{"formula": "a Si vacancy near the interface of nitrided SiO2 on Si(110)", "case": "8.4 Å into the Si from interface 1, at a site bonded to 4 Si", "xc": "HISS", "remark": "one site in one model; shallow levels aren't counted", "stable charge state q for E_F = E_V (Si) [e]": 2, "defect charge state with the Fermi level at the Si conduction band edge [e]": -2}
{"formula": "regular Si-Si bond with added OH near the interface of Si4O5N2 on Si(001)", "case": "1.0 Å into the Si from interface 1", "xc": "DFT-HSE06", "remark": "one site in one model; shallow levels aren't counted; a lower structure may be missing; the defect moves or rebonds away from this site", "stable charge state q for E_F = E_V (Si) [e]": 1, "defect charge state with the Fermi level at the Si conduction band edge [e]": -1}
{"formula": "V_O near the interfaces of a HfO2/SiO2 bilayer on Si(110)", "case": "1.9 Å into the amorphous SiO2 from interface 1, the upper (110) face of Si against SiO2, at a site bonded to 2 Si", "xc": "HISS", "remark": "one site in one model; shallow levels aren't counted; the defect moves or rebonds away from this site", "stable charge state q for E_F = E_V (Si) [e]": 2, "defect charge state with the Fermi level at the Si conduction band edge [e]": 0.00}